DFT results

1. amorphous HfO2 surface with an OH density of 6.7 nm⁻², reaction O-H* + HfCl4 → O-HfCl3* + HCl at a full inhibitor layer of benzotriazole (bound by benzotriazole + OH* → C6H4N3* + H2O; 4.2 per nm²), less one molecule per cell,, 1.19 nm² cell, gas at 10 Pa: transition-state theory on r2SCAN+rVV10 (remark: not checked against measurements; an unconfirmed saddle; one patch of a glass that a learned potential made; with estimated vibrations) Arrhenius E_a of the reaction from the adsorbed state at 250 °C 1.04 eV, log10(ν / s⁻¹) of the reaction out of the adsorbed state at 250 °C 13.1, log10 of the surface reaction rate constant relative to the adsorbed state, k in s⁻¹, T = 250 °C 3.1, log10 of the reactive uptake coefficient at 250 °C -5.1